Task: estimate the r2SCAN+rVV10 result for HgCu2GeSe3S [Cm].
Answer: magnetization M 0.00 μB per atom

Q: What does DFT-r2SCAN give for La2Pt3GaSi4 [P-4m2]?
A: The magnetization M is 0.00 μB per atom.

Task: estimate the DFT-HSE06 result for Na2SnO3 [C2/c].
Answer: magnetization M 0.00 μB per atom

Task: estimate the r2SCAN+rVV10 result for RhSbS [P213].
Answer: magnetization M 0.00 μB per atom

Q: What does r2SCAN+rVV10 give for ZrSe3 (zirconium triselenide) [P21/m]?
A: The magnetization M is 0.00 μB per atom.

Task: estimate the DFT-r2SCAN result for Pt2GaSi2 [P63/mmc].
Answer: magnetization M 0.00 μB per atom

Task: estimate the DFT-r2SCAN result for In3Cu9La2 [Pnnm].
Answer: magnetization M 0.00 μB per atom

Task: estimate the r2SCAN+rVV10 result for LiLaC2O6 [C2/c].
Answer: magnetization M 0.00 μB per atom

Task: estimate the DFT-r2SCAN result for wurtz-stannite MgCu2SiSe4.
Answer: magnetization M 0.00 μB per atom

Task: estimate the DFT-HSE06 result for wolframite-type scandium tantalate [P2/c].
Answer: magnetization M 0.00 μB per atom

Q: What does DFT-r2SCAN give for La10MgTi7O30 [P3]?
A: The magnetization M is 0.00 μB per atom.

Q: What does r2SCAN+rVV10 give for Sn2Ti5N3 [R-3m]?
A: The magnetization M is 0.00 μB per atom.